DFT results

NiPdGe2 (space group P21/m), 1 + 1 superlattice
functional: DFT-r2SCAN
remark: doubtful: it includes the strain energy of another functional's geometry
enthalpy of formation: -0.3 eV atom⁻¹

SrCaN (space group P2/c), 2 + 2 superlattice
functional: DFT-r2SCAN
enthalpy of formation: -0.8 eV atom⁻¹

GaAlHgS4 (space group P2), superlattice period 2 + 2
functional: MACE-MPA-0 (machine-learned potential)
cell volume per atom: 24 Å³/atom

Cu2InGaO4 (space group P-6m2), 2 + 2 superlattice
functional: DFT-PBE
calculated VBM–CBM gap: 0.3 eV